At the r2SCAN level, Ag2 Gd1 In1 [P4/mmm] (P4/mmm ordering, 33% unlike pairs) shows a net magnetization of 1.8 μB/atom.

According to r2SCAN, Co5 Fe3 Pd2 [P3m1] has a net magnetization of 1.8 μB/atom.

At the TM level, Mo2 Se10 Sn2 V1 [P-3m1] (remark: doubtful: it includes the strain energy of another functional's geometry) shows a ΔHf of -0.4 eV/atom.

At the BEEF-vdW level, BaNb7O9 [P4/mmm] shows a density of electronic states g(E) within roughly 0.4 eV on either side of the Fermi level of 0.279 states/eV per atom.

According to r2SCAN, a two-dimensional structure of Sb3 Sc1 Se4 Te2 (uniaxial strain of +3% in the sheet plane, transverse to the shortest primitive vector) has an in-plane lateral strain of -0.523 %.

According to PBEsol, Bi6 O12 Os1 [R-3] (pressure: 4 GPa) has a density of electronic states g(E) within roughly 0.4 eV on either side of the Fermi level of 0.310 states/eV per atom.

According to PBEsol, Hg1 S2 Sn1 [P-3m1] has a ΔHf of -0.3 eV/atom.

At the SevenNet-0 (machine-learned potential) level, Al1 Nb2 Ru4 Ti1 [R-3m] ((0001)-plane biaxial strain: -1%) shows a strain energy of 1.851 meV per atom and an average in-plane stress (tensile positive) of -1.963 GPa.

At the HSE06 level, Cu2 Mn1 Ni8 [C2/m] shows a density of electronic states g(E) within roughly 0.4 eV on either side of the Fermi level of 0.288 states/eV per atom, a spin polarization P close to the Fermi level of -24.93 % and a maximum atom-resolved spin moment of 3.920 μB.

According to MACE-MPA-0 (machine-learned potential), Cd3 Hg3 S4 Te2 [P3m1] (remark: without LO-TO splitting) has a highest-frequency Γ mode without LO–TO splitting of 251 cm^-1.

At the r2SCAN level, Mg4CdHgZn2Se8 [Pm] shows a mh* (harmonic average over directions) of 0.391 m0.

According to AM05, WC-type RuB ([11-20] axis strained uniaxially by +1.6%) has a density of electronic states g(E) within roughly 0.2 eV on either side of the Fermi level of 0.299 states/eV per atom and a ⟨vF⟩ of 6.266 10⁵ m/s.

According to PET-MAD-S 1.6 (machine-learned potential), Cu4 Pb1 S4 Se2 Sn1 [Cm] has a bulk modulus of 64 GPa.

According to r2SCAN, Ir2 Si2 Y1 [P4/nmm] ([001] axis strained uniaxially by -1.2%) has a density of electronic states g(E) within roughly 0.2 eV on either side of the Fermi level of 0.458 states/eV per atom, a strain energy of 1.569 meV per atom and a uniaxial normal stress (compression negative) of -2.410 GPa.

According to r2SCAN, In1 Y4 Zn3 [R-3m] ((11-20)-plane biaxial strain: +2%) has a c lattice constant of 25.61 angstrom, a density ρ of 5.683 g/cm³, a mean nearest-neighbour distance of 3.090 angstrom, a distance from zinc to the closest atom in its first coordination shell of 3.070 angstrom, a maximum first-shell Zn–neighbour separation r_max of 3.732 angstrom and an out-of-plane strain ε⊥ for the (11-20) orientation of -1.200 %.

At the r2SCAN level, Co1 Ge1 Ni2 [P4/mmm] shows a net magnetization of 0.3 μB/atom.

At the LDA level, Ba1 O6 Ru2 Sr1 [Imm2] shows a calculated band gap of 0.0 eV.

At the PET-MAD-S 1.6 (machine-learned potential) level, C2 Ge3 Zn1 [P3m1] shows an elastic stiffness constant C44 of 45.84 GPa, a ν_VRH of 0.323, a longitudinal wave speed cL in a polycrystal of 5.145 km s⁻¹, a speed of sound (shear waves, polycrystal) of 2.630 km s⁻¹ and a θD from the mean sound velocity of 353.4 K.

At the optB88-vdW level, Al1 O6 V2 [C2/m] (with the lattice vectors of V2InO6) shows a net magnetization of 0.1 μB/atom.

At the PBEsol level, Se4 V3 [P-1] ([001] axis strained uniaxially by -0.75%) shows an a-axis length of 3.324 angstrom, a length of lattice vector b of 6.022 angstrom, a c lattice constant of 6.762 angstrom, a density ρ of 6.556 g/cm³, a mean nearest-neighbour distance of 2.453 angstrom and a distance from vanadium to the closest atom in its first coordination shell of 2.409 angstrom.

At the r2SCAN level, TaTi3V6W2 [R-3m] (R-3m order with 38% unlike pairs) shows a density ρ of 9.002 g/cm³, a mean nearest-neighbour distance of 2.672 angstrom, an a-axis length of 5.075 angstrom and a c lattice constant of 49.52 angstrom.

At the LDA level, C5H4P2O3Se2 [P-1] (at 2 GPa) (remark: doubtful) shows a me* of 2.05 m0.

At the r2SCAN level, Ir1 Ni7 [Fm-3m] ([001] axis strained uniaxially by +1.5%) shows a net magnetization of 0.7 μB/atom.

According to HSE06, Co6 Ir1 Pt5 [Cmmm] has a density of electronic states g(E) within roughly 0.4 eV on either side of the Fermi level of 0.483 states/eV per atom, a spin polarization P close to the Fermi level of -44.57 % and a maximum atom-resolved spin moment of 2.395 μB.

At the PBEsol level, Hg2 Pb2 Te5 Zn1 [I-4m2] (remark: doubtful) shows a mean electronic dielectric constant ε∞ of 12.94 and a static refractive index n(0) averaged over directions of 3.597.

According to PBEsol, TaNbSe5 [P4/nmm] has a density ρ of 5.560 g/cm³, a mean nearest-neighbour distance of 2.381 angstrom, an a-axis length of 8.896 angstrom, a c lattice constant of 5.047 angstrom and a mean distance between the Se site and its first-shell neighbors of 2.455 angstrom.

At the HISS+SOC level, Al4 Cu1 Ni1 Ru2 [P4mm] shows a density of electronic states g(E) within roughly 0.2 eV on either side of the Fermi level of 0.221 states/eV per atom.

According to OFR2, Al4 As6 B1 Sb1 [P3m1] has a ΔHf of -0.2 eV/atom.

According to OFR2, Ag3AlS4 [I-42m] has a density of electronic states g(E) within roughly 0.2 eV on either side of the Fermi level of 0.760 states/eV per atom.

According to vdW-DF-C09, Pd1 Pt2 Ta1 [Pmmn] ((001)-plane biaxial strain: +1.6%) has a density of electronic states g(E) within roughly 0.2 eV on either side of the Fermi level of 0.458 states/eV per atom.

According to r2SCAN, CdHg3Zn4Se8 [P3m1] (remark: doubtful: the gap is so narrow that the bands may be inverted) has a me* of 0.04 m0.

According to MS0, Ca1 Ga4 Y1 Zn2 [Amm2] has a density of electronic states g(E) within roughly 0.2 eV on either side of the Fermi level of 0.348 states/eV per atom.